{"compound": "LiSCN", "space_group": "Pnma, #62", "method": "DFT (r2SCAN)", "calculated density [g/cc]": 1.79, "energy relative to the most stable decomposition products [meV atom⁻¹]": 122, "E_coh [eV/atom]": 4.68}
{"compound": "OsPS", "space_group": "P21/c, #14", "method": "r2SCAN+rVV10", "calculated density [g/cc]": 9.29, "energy relative to the most stable decomposition products [meV atom⁻¹]": 71, "E_coh [eV/atom]": 5.65, "observed": "density 9.24 g/cm³ (arsenopyrite type, 298 K, X-ray density)"}
{"compound": "skutterudite LaRu4Sb12", "method": "DFT (r2SCAN)", "calculated density [g/cc]": 8.18, "energy relative to the most stable decomposition products [meV atom⁻¹]": -28, "E_coh [eV/atom]": 3.92, "DOS at EF [per eV per atom]": 0.49}
{"compound": "alpha-CdSO4", "space_group": "Pmn21, #31", "method": "DFT (r2SCAN)", "calculated density [g/cc]": 4.71, "energy relative to the most stable decomposition products [meV atom⁻¹]": -92, "E_coh [eV/atom]": 4.10, "observed": "density 4.69 g/cm³ (293 K)"}
{"compound": "Y2Se3", "space_group": "Fddd, #70", "method": "r2SCAN+rVV10", "calculated density [g/cc]": 4.82, "energy relative to the most stable decomposition products [meV atom⁻¹]": -69, "E_coh [eV/atom]": 5.55, "observed": "density 5.13 g/cm³"}
{"compound": "HfSiSe", "space_group": "P4/nmm, #129", "method": "DFT (r2SCAN)", "calculated density [g/cc]": 8.21, "energy relative to the most stable decomposition products [meV atom⁻¹]": -36, "DOS at EF [per eV per atom]": 0.17, "observed": "density 8.65 g/cm³ (tetragonal, X-ray density)"}
{"compound": "ZnAl2GeN4", "space_group": "Pmn21, #31", "method": "DFT (r2SCAN)", "calculated density [g/cc]": 4.73, "energy relative to the most stable decomposition products [meV atom⁻¹]": -3, "E_coh [eV/atom]": 4.95}
{"compound": "Zn(IO3)2", "space_group": "P21, #4", "method": "r2SCAN+U+rVV10", "calculated density [g/cc]": 5.38, "observed": "Zn(IO3)2 (phase not stated): density 5.064 g/cm³ (298 K)"}
{"compound": "BiIn2Se4I", "space_group": "Pnma, #62", "method": "r2SCAN+rVV10", "calculated density [g/cc]": 6.19, "energy relative to the most stable decomposition products [meV atom⁻¹]": -1, "E_coh [eV/atom]": 3.12}
{"compound": "HfV3O9", "space_group": "Ama2", "method": "r2SCAN+U", "calculated density [g/cc]": 3.22, "energy relative to the most stable decomposition products [meV atom⁻¹]": 75}
{"compound": "chalcopyrite ZnSnAs2", "space_group": "I-42d", "method": "r2SCAN+rVV10", "calculated density [g/cc]": 5.55, "energy relative to the most stable decomposition products [meV atom⁻¹]": -96, "E_coh [eV/atom]": 3.05, "observed": "density 5.534 g/cm³ (chalcopyrite, X-ray)"}
{"compound": "Na2Mg3F8", "space_group": "C2/m, #12", "method": "DFT (r2SCAN)", "calculated density [g/cc]": 2.79, "energy relative to the most stable decomposition products [meV atom⁻¹]": 40, "E_coh [eV/atom]": 4.65}
{"compound": "SnV3O9", "space_group": "Cc", "method": "r2SCAN+U", "calculated density [g/cc]": 3.28, "energy relative to the most stable decomposition products [meV atom⁻¹]": 38}
{"compound": "Ta6Fe7 μ phase", "method": "DFT (r2SCAN)", "calculated density [g/cc]": 13.21, "energy relative to the most stable decomposition products [meV atom⁻¹]": -4, "E_coh [eV/atom]": 6.28, "DOS at EF [per eV per atom]": 0.78}
{"compound": "Ba2ZnWO6", "space_group": "Fm-3m, #225", "method": "DFT (r2SCAN)", "calculated density [g/cc]": 7.67, "energy relative to the most stable decomposition products [meV atom⁻¹]": -17, "E_coh [eV/atom]": 5.76}
{"compound": "ZrGeO4", "space_group": "I41/a", "method": "DFT (r2SCAN)", "calculated density [g/cc]": 6.02, "energy relative to the most stable decomposition products [meV atom⁻¹]": -15, "E_coh [eV/atom]": 6.29}
{"compound": "YZr2N", "space_group": "Cmmm, #65", "method": "DFT (r2SCAN)", "calculated density [g/cc]": 5.95, "energy relative to the most stable decomposition products [meV atom⁻¹]": 84, "E_coh [eV/atom]": 6.02, "DOS at EF [per eV per atom]": 0.84}
{"compound": "CePd2Ga3", "space_group": "P6/mmm, #191", "method": "r2SCAN+rVV10", "calculated density [g/cc]": 8.79, "energy relative to the most stable decomposition products [meV atom⁻¹]": 8, "E_coh [eV/atom]": 4.50, "DOS at EF [per eV per atom]": 0.54}
{"compound": "Sr2NbO4", "space_group": "I4/mmm", "method": "DFT (r2SCAN)", "calculated density [g/cc]": 5.40, "energy relative to the most stable decomposition products [meV atom⁻¹]": 28, "E_coh [eV/atom]": 6.10, "DOS at EF [per eV per atom]": 0.24}
{"compound": "cubic quadruple perovskite SrMn7O12", "method": "DFT (r2SCAN)", "calculated density [g/cc]": 5.45, "energy relative to the most stable decomposition products [meV atom⁻¹]": -13, "E_coh [eV/atom]": 5.15, "DOS at EF [per eV per atom]": 0.13}
{"compound": "CeCr2Si2C", "space_group": "P4/mmm, #123", "system": "no spin", "method": "DFT (r2SCAN)", "calculated density [g/cc]": 6.27, "E_coh [eV/atom]": 5.06, "DOS at EF [per eV per atom]": 0.768}
{"compound": "Zr3Fe4Ge4", "space_group": "Immm, #71", "method": "DFT (r2SCAN)", "calculated density [g/cc]": 7.58, "energy relative to the most stable decomposition products [meV atom⁻¹]": 36, "E_coh [eV/atom]": 5.14, "DOS at EF [per eV per atom]": 0.49}
{"compound": "Sc3CS2", "space_group": "Immm, #71", "method": "DFT (r2SCAN)", "calculated density [g/cc]": 3.63, "energy relative to the most stable decomposition products [meV atom⁻¹]": 36, "E_coh [eV/atom]": 6.00, "DOS at EF [per eV per atom]": 0.28}
{"compound": "LiNd2RuO6", "space_group": "P21/c, #14", "method": "r2SCAN+rVV10", "calculated density [g/cc]": 6.91, "energy relative to the most stable decomposition products [meV atom⁻¹]": -52}
{"compound": "B6P", "space_group": "R-3m, #166", "method": "DFT (r2SCAN)", "calculated density [g/cc]": 2.61, "energy relative to the most stable decomposition products [meV atom⁻¹]": -187, "E_coh [eV/atom]": 6.12, "observed": "density 2.597 g/cm³ (boron carbide type, 300 K, X-ray)"}
{"compound": "BaSrF4", "space_group": "I41/amd, #141", "method": "DFT (r2SCAN)", "calculated density [g/cc]": 4.64, "energy relative to the most stable decomposition products [meV atom⁻¹]": 14, "E_coh [eV/atom]": 5.42}
{"compound": "Sc3GeS2", "space_group": "Immm", "method": "DFT (r2SCAN)", "calculated density [g/cc]": 3.99, "energy relative to the most stable decomposition products [meV atom⁻¹]": -11, "E_coh [eV/atom]": 5.41, "DOS at EF [per eV per atom]": 0.29}
{"compound": "Fe4CoSiB2", "space_group": "I4/mcm, #140", "method": "DFT (r2SCAN)", "calculated density [g/cc]": 7.11, "energy relative to the most stable decomposition products [meV atom⁻¹]": 82, "E_coh [eV/atom]": 5.28, "DOS at EF [per eV per atom]": 0.73}
{"compound": "Zr2Nb2C3", "space_group": "C2/m, #12", "method": "DFT (r2SCAN)", "calculated density [g/cc]": 6.95, "energy relative to the most stable decomposition products [meV atom⁻¹]": -7, "E_coh [eV/atom]": 7.56, "DOS at EF [per eV per atom]": 0.30}
{"compound": "tetragonal Nb5Ge3", "method": "DFT (r2SCAN)", "calculated density [g/cc]": 8.43, "energy relative to the most stable decomposition products [meV atom⁻¹]": -39, "E_coh [eV/atom]": 6.01, "DOS at EF [per eV per atom]": 0.41, "observed": "density 8.55 g/cm³ (W5Si3 type, X-ray density)"}
{"compound": "Nb5Ge3H", "space_group": "I4/mcm, #140", "system": "no spin", "method": "DFT (r2SCAN)", "calculated density [g/cc]": 8.34, "E_coh [eV/atom]": 5.67, "DOS at EF [per eV per atom]": 0.428}
{"compound": "SrIn2P2", "space_group": "P63/mmc, #194", "method": "DFT (r2SCAN)", "calculated density [g/cc]": 4.77, "energy relative to the most stable decomposition products [meV atom⁻¹]": -72, "E_coh [eV/atom]": 3.46}